5-layer stack of BN in Ab Ca Ac Ba Ab stacking, stacking written from the bottom layer up, anion sites capitalized by HSE06 on r2SCAN+rVV10 geometries (remark: not checked against measurements) → energy of the conduction band bottom at M with the top-side vacuum level set to zero -1.141 eV, layer-projected weight of the conduction band minimum (CBM) on layer 1 from the bottom 12 %, layer-projected weight of the conduction band minimum (CBM) on layer 2 from the bottom 36 %, layer-projected weight of the conduction band minimum (CBM) on layer 3 from the bottom 33 %, layer-projected weight of the conduction band minimum (CBM) on layer 4 from the bottom 16 %, layer-projected weight of the conduction band minimum (CBM) on layer 5 from the bottom 3 %
5-layer stack of MoS2 in AbA CaC AbA BaB AcA stacking, stacking written from the bottom layer up, anion sites capitalized by rev-vdW-DF2 with spin-orbit coupling (remark: not checked against measurements) → conduction band edge Ec at 0.53 of the Γ–K distance from the zone center, relative to the vacuum level on the upper side -4.680 eV, layer-projected weight of the conduction band minimum (CBM) on layer 1 from the bottom 12 %, layer-projected weight of the conduction band minimum (CBM) on layer 2 from the bottom 39 %, layer-projected weight of the conduction band minimum (CBM) on layer 3 from the bottom 31 %, layer-projected weight of the conduction band minimum (CBM) on layer 4 from the bottom 14 %, layer-projected weight of the conduction band minimum (CBM) on layer 5 from the bottom 3 %
5-layer WSe2 with AbA BcB AbA CaC AcA stacking, stacking written from the bottom layer up, anion sites capitalized by HSE06 on r2SCAN+rVV10 geometries (remark: not checked against measurements) → conduction band edge Ec at 0.53 of the Γ–K distance from the zone center, relative to the vacuum level on the upper side -3.572 eV, layer-projected weight of the conduction band minimum (CBM) on layer 1 from the bottom 3 %, layer-projected weight of the conduction band minimum (CBM) on layer 2 from the bottom 9 %, layer-projected weight of the conduction band minimum (CBM) on layer 3 from the bottom 24 %, layer-projected weight of the conduction band minimum (CBM) on layer 4 from the bottom 41 %, layer-projected weight of the conduction band minimum (CBM) on layer 5 from the bottom 22 %
5-layer stack of WS2 in AbA CaC AbA BaB AbA stacking, stacking written from the bottom layer up, anion sites capitalized by HSE06 on r2SCAN+rVV10 geometries (remark: not checked against measurements) → K-point conduction-band minimum (CBM) measured from the upper-surface vacuum level -3.853 eV, layer-projected weight of the conduction band minimum (CBM) on layer 1 from the bottom 0.00 %, layer-projected weight of the conduction band minimum (CBM) on layer 2 from the bottom 100 %, layer-projected weight of the conduction band minimum (CBM) on layer 3 from the bottom 0.00 %, layer-projected weight of the conduction band minimum (CBM) on layer 4 from the bottom 0.00 %, layer-projected weight of the conduction band minimum (CBM) on layer 5 from the bottom 0.00 %